Simulation summary

With PET-OMat-S (machine-learned potential), we obtain for Ni3AgN (Pm-3m) (+1.5% (001) biaxial strain) a lowest optical phonon at the zone centre (negative if imaginary) of 129.2 cm⁻¹.
With r²SCAN, we obtain for AgCd2InS4 (I-42m) (-4.5% biaxial (001) strain at constant perpendicular cell length) a mean distance to the nearest neighbour of 2.439 Å, a shortest distance from Cd to its first shell of neighbours of 2.470 Å and a longest distance from Cd to its first shell of neighbours of 2.470 Å.
Calculations on LaZrZnCd (I4/mmm) with r²SCAN (remark: without LO-TO splitting) yield a highest zone-center phonon of 185 cm-1.
Calculations on Tl2HSI (P4mm) with DFT-LDA yield a lowest optical phonon at the zone centre (negative if imaginary) of -181.7 cm⁻¹.
With HSE, we obtain for CdNbPt2 (P4/mmm) a lowest optical phonon at the zone centre (negative if imaginary) of 85.82 cm⁻¹.
With r²SCAN, we obtain for ordered Cs0.5K0.5H (R3m) a volume of 27 Å³/atom.
With PBEsol+DMFT, we obtain for Pd5Ni (P4/mmm) a largest lasting moment of a d shell in the paramagnet of 0.660 μB, a largest instantaneous moment of a d shell of 1.065 μB and a mass enhancement of the quasiparticles of 1.546.
Calculations on BeTe (F-43m) with r²SCAN yield a mean electronic relative permittivity of 6.881, a long-wavelength refractive index (mean over directions) of 2.623 and a birefringence (extraordinary less ordinary index) of 0.000. When it is measured, the electronic permittivity is 7 (zinc blende, 298 K, infrared reflection) and the refractive index is 2.65 (at 589 nm).
With evGW0@r2SCAN, we obtain for HgGa4P4Se (R3m) a calculated smallest direct gap of 1.675 eV.
With DD-PBE0, we obtain for GaAl2P3 (P3m1) (under 2 GPa pressure) a calculated smallest direct gap of 2.940 eV.
With r²SCAN, we obtain for YCdIn2 (C2/m) a volume of 24 Å³/atom.
Calculations on BiAlO3 (R-3) with rVV10 (remark: without LO-TO splitting) yield a highest zone-center phonon of 684 cm-1.